First-principles data

| Compound | System | Functional | Nearest-neighbor Ni-Al distance (shortest) [Å] | Shortest Ni-Ni contact [Å] | Δδn (normal expansion, relative to clean GB) [Å] |
|---|---|---|---|---|---|
| Ni at the Σ3(112)[11̄0] symmetric tilt GB in fcc Al | interstitial, 5.12 solute atoms/nm² | r²SCAN | 2.38 | 2.82 | 0.25 |